Relaxed structures from a DFT study of these cases:
- a 2-atom Re cluster on bare TaC(100)
- a single Re adatom on bare TaC(100)
- a 3-atom Re cluster on bare TaC(100)
- a 4-atom Re cluster on bare TaC(100)
- a 5-atom Re cluster on bare TaC(100)
- a 6-atom Re cluster on bare TaC(100)

They can include metastable forms and reference structures, such as a clean host or a free molecule. Learned potentials proposed many of the starting structures, and made any amorphous part.

A slab (C52Re6Ta52), relaxed in PBEsol with the first 52 atoms held:
110
Lattice="11.3545 0 0 0 11.3545 0 0 0 25.2" pbc="T T F"
C 0 0 2
Ta 2.184 0.437 2
C 4.367 0.873 2
Ta 6.551 1.31 2
C 8.734 1.747 2
Ta 10.918 2.184 2
C 1.747 2.62 2
Ta 3.93 3.057 2
C 6.114 3.494 2
Ta 8.298 3.93 2
C 10.481 4.367 2
Ta 1.31 4.804 2
C 3.494 5.24 2
Ta 5.677 5.677 2
C 7.861 6.114 2
Ta 10.044 6.551 2
C 0.873 6.987 2
Ta 3.057 7.424 2
C 5.24 7.861 2
Ta 7.424 8.298 2
C 9.608 8.734 2
Ta 0.437 9.171 2
C 2.62 9.608 2
Ta 4.804 10.044 2
C 6.987 10.481 2
Ta 9.171 10.918 2
Ta 0 0 4.227
C 2.184 0.437 4.227
Ta 4.367 0.873 4.227
C 6.551 1.31 4.227
Ta 8.734 1.747 4.227
C 10.918 2.184 4.227
Ta 1.747 2.62 4.227
C 3.93 3.057 4.227
Ta 6.114 3.494 4.227
C 8.298 3.93 4.227
Ta 10.481 4.367 4.227
C 1.31 4.804 4.227
Ta 3.494 5.24 4.227
C 5.677 5.677 4.227
Ta 7.861 6.114 4.227
C 10.044 6.551 4.227
Ta 0.873 6.987 4.227
C 3.057 7.424 4.227
Ta 5.24 7.861 4.227
C 7.424 8.298 4.227
Ta 9.608 8.734 4.227
C 0.437 9.171 4.227
Ta 2.62 9.608 4.227
C 4.804 10.044 4.227
Ta 6.987 10.481 4.227
C 9.171 10.918 4.227
Ta 2.164 0.453 6.389
C 4.372 0.881 6.378
Ta 10.915 2.179 6.386
Ta 8.284 3.918 6.388
Ta 1.331 4.814 6.404
Ta 5.656 5.668 6.404
Ta 10.058 6.563 6.388
Ta 7.427 8.302 6.386
C 2.616 9.6 6.378
Ta 4.823 10.028 6.389
Ta 9.171 10.918 6.409
C 11.34 0.01 6.465
Ta 6.553 1.302 6.478
C 8.735 1.748 6.475
C 1.737 2.633 6.467
Ta 3.927 3.071 6.485
C 6.114 3.491 6.499
C 10.48 4.374 6.454
C 3.494 5.24 6.498
C 7.862 6.107 6.454
C 0.873 6.99 6.499
Ta 3.061 7.41 6.485
C 5.25 7.848 6.467
C 9.607 8.733 6.475
Ta 0.434 9.179 6.478
C 7.001 10.471 6.465
C 2.171 0.446 8.533
Ta 4.359 0.866 8.499
Ta 10.46 4.37 8.519
Ta 7.882 6.11 8.519
Ta 2.628 9.615 8.499
C 4.816 10.035 8.533
Ta 11.278 0.052 8.59
Ta 8.758 1.762 8.563
Ta 1.656 2.669 8.586
Ta 6.166 3.56 8.621
Ta 3.494 5.24 8.614
Ta 0.821 6.921 8.62
Ta 5.331 7.812 8.586
Ta 9.583 8.719 8.563
Ta 7.063 10.429 8.59
C 6.548 1.291 8.695
C 10.897 2.198 8.728
C 3.912 3.052 8.705
C 8.296 3.934 8.714
C 1.295 4.811 8.739
C 5.692 5.67 8.739
C 10.046 6.548 8.714
C 3.076 7.429 8.705
C 7.444 8.283 8.728
C 0.439 9.19 8.695
C 9.171 10.918 8.75
Re 2.476 0.237 10.464
Re 4.511 10.244 10.464
Re 5.937 1.064 10.584
Re 3.934 2.389 10.592
Re 3.053 8.092 10.592
Re 1.05 9.418 10.584

A slab (C52Re6Ta52, net moment 0.6 μB), relaxed in RPBE with the first 52 atoms held:
110
Lattice="11.3545 0 0 0 11.3545 0 0 0 25.2" pbc="T T F"
C 0 0 2
Ta 2.184 0.437 2
C 4.367 0.873 2
Ta 6.551 1.31 2
C 8.734 1.747 2
Ta 10.918 2.184 2
C 1.747 2.62 2
Ta 3.93 3.057 2
C 6.114 3.494 2
Ta 8.298 3.93 2
C 10.481 4.367 2
Ta 1.31 4.804 2
C 3.494 5.24 2
Ta 5.677 5.677 2
C 7.861 6.114 2
Ta 10.044 6.551 2
C 0.873 6.987 2
Ta 3.057 7.424 2
C 5.24 7.861 2
Ta 7.424 8.298 2
C 9.608 8.734 2
Ta 0.437 9.171 2
C 2.62 9.608 2
Ta 4.804 10.044 2
C 6.987 10.481 2
Ta 9.171 10.918 2
Ta 0 0 4.227
C 2.184 0.437 4.227
Ta 4.367 0.873 4.227
C 6.551 1.31 4.227
Ta 8.734 1.747 4.227
C 10.918 2.184 4.227
Ta 1.747 2.62 4.227
C 3.93 3.057 4.227
Ta 6.114 3.494 4.227
C 8.298 3.93 4.227
Ta 10.481 4.367 4.227
C 1.31 4.804 4.227
Ta 3.494 5.24 4.227
C 5.677 5.677 4.227
Ta 7.861 6.114 4.227
C 10.044 6.551 4.227
Ta 0.873 6.987 4.227
C 3.057 7.424 4.227
Ta 5.24 7.861 4.227
C 7.424 8.298 4.227
Ta 9.608 8.734 4.227
C 0.437 9.171 4.227
Ta 2.62 9.608 4.227
C 4.804 10.044 4.227
Ta 6.987 10.481 4.227
C 9.171 10.918 4.227
Ta 2.206 0.424 6.424
Ta 6.538 1.301 6.422
Ta 10.918 2.2 6.416
Ta 3.931 3.068 6.423
Ta 8.284 3.938 6.423
Ta 1.308 4.834 6.437
C 5.236 7.858 6.447
Ta 0.436 9.15 6.436
Ta 9.16 10.897 6.411
C 0.006 0.005 6.497
C 4.366 0.884 6.535
C 8.734 1.746 6.497
C 1.745 2.626 6.495
C 6.11 3.478 6.532
C 10.477 4.37 6.507
C 3.481 5.241 6.528
Ta 5.663 5.672 6.517
C 7.862 6.103 6.509
Ta 7.443 8.291 6.513
C 9.615 8.742 6.524
C 2.617 9.611 6.527
Ta 4.81 10.044 6.54
C 6.993 10.486 6.518
Ta 10.035 6.573 6.582
C 0.866 6.989 6.559
Ta 3.044 7.427 6.561
Ta -0.001 0.033 8.585
Ta 8.737 1.754 8.59
Ta 1.743 2.612 8.592
Ta 10.5 4.3 8.615
Ta 5.235 7.862 8.636
C 7.405 8.306 8.635
Ta 4.351 0.898 8.671
Ta 6.111 3.448 8.671
Ta 3.458 5.179 8.726
C 5.676 5.658 8.663
Ta 7.874 5.989 8.733
Ta 0.872 6.984 8.739
C 3.042 7.423 8.715
Ta 2.572 9.66 8.726
C 4.817 10.056 8.681
Ta 7.02 10.551 8.707
C 2.171 0.454 8.781
C 6.562 1.318 8.799
C 10.918 2.177 8.792
C 3.912 3.039 8.796
C 8.304 3.886 8.773
C 1.295 4.785 8.808
C 10.039 6.535 8.81
Ta 9.647 8.807 8.782
C 0.444 9.215 8.766
C 9.182 10.942 8.793
Re 5.59 6.038 10.656
Re 9.526 7.042 10.69
Re 3.481 7.528 10.698
Re 7.252 8.046 10.66
Re 4.93 9.634 10.673
Re 5.391 7.875 12.338

A slab (C52Re6Ta52), relaxed in PBEsol with the first 52 atoms held:
110
Lattice="11.3545 0 0 0 11.3545 0 0 0 25.2" pbc="T T F"
C 0 0 2
Ta 2.184 0.437 2
C 4.367 0.873 2
Ta 6.551 1.31 2
C 8.734 1.747 2
Ta 10.918 2.184 2
C 1.747 2.62 2
Ta 3.93 3.057 2
C 6.114 3.494 2
Ta 8.298 3.93 2
C 10.481 4.367 2
Ta 1.31 4.804 2
C 3.494 5.24 2
Ta 5.677 5.677 2
C 7.861 6.114 2
Ta 10.044 6.551 2
C 0.873 6.987 2
Ta 3.057 7.424 2
C 5.24 7.861 2
Ta 7.424 8.298 2
C 9.608 8.734 2
Ta 0.437 9.171 2
C 2.62 9.608 2
Ta 4.804 10.044 2
C 6.987 10.481 2
Ta 9.171 10.918 2
Ta 0 0 4.227
C 2.184 0.437 4.227
Ta 4.367 0.873 4.227
C 6.551 1.31 4.227
Ta 8.734 1.747 4.227
C 10.918 2.184 4.227
Ta 1.747 2.62 4.227
C 3.93 3.057 4.227
Ta 6.114 3.494 4.227
C 8.298 3.93 4.227
Ta 10.481 4.367 4.227
C 1.31 4.804 4.227
Ta 3.494 5.24 4.227
C 5.677 5.677 4.227
Ta 7.861 6.114 4.227
C 10.044 6.551 4.227
Ta 0.873 6.987 4.227
C 3.057 7.424 4.227
Ta 5.24 7.861 4.227
C 7.424 8.298 4.227
Ta 9.608 8.734 4.227
C 0.437 9.171 4.227
Ta 2.62 9.608 4.227
C 4.804 10.044 4.227
Ta 6.987 10.481 4.227
C 9.171 10.918 4.227
Ta 2.205 0.423 6.387
Ta 6.538 1.302 6.384
Ta 10.919 2.199 6.378
Ta 3.931 3.067 6.386
Ta 8.286 3.935 6.385
Ta 1.308 4.834 6.399
C 5.236 7.858 6.397
Ta 0.435 9.15 6.398
Ta 9.161 10.899 6.377
C 0.007 0.004 6.453
C 4.367 0.884 6.486
C 8.735 1.746 6.452
C 1.745 2.626 6.452
C 6.109 3.478 6.482
C 10.476 4.368 6.462
C 3.481 5.241 6.48
Ta 5.665 5.671 6.461
C 7.863 6.101 6.46
Ta 10.036 6.573 6.519
C 0.867 6.989 6.509
Ta 3.043 7.428 6.501
Ta 7.446 8.292 6.457
C 9.615 8.743 6.477
C 2.616 9.611 6.479
Ta 4.808 10.045 6.481
C 6.993 10.487 6.47
Ta 0.001 0.032 8.511
Ta 8.737 1.754 8.515
Ta 1.744 2.614 8.517
Ta 10.499 4.302 8.537
Ta 5.234 7.863 8.544
Ta 4.351 0.898 8.585
Ta 6.112 3.448 8.584
Ta 3.46 5.183 8.635
C 5.676 5.66 8.582
Ta 7.873 5.984 8.641
Ta 0.873 6.984 8.645
C 3.045 7.422 8.631
C 7.399 8.311 8.551
Ta 2.574 9.657 8.637
C 4.819 10.055 8.599
Ta 7.018 10.552 8.616
C 2.173 0.453 8.693
C 6.561 1.319 8.706
C 10.918 2.179 8.699
C 3.913 3.041 8.704
C 8.303 3.886 8.686
C 1.297 4.787 8.716
C 10.037 6.538 8.718
Ta 9.649 8.81 8.685
C 0.445 9.214 8.685
C 9.181 10.94 8.704
Re 5.598 6.051 10.538
Re 7.243 8.036 10.534
Re 9.498 7.039 10.559
Re 3.502 7.534 10.578
Re 4.938 9.623 10.555
Re 5.393 7.871 12.18
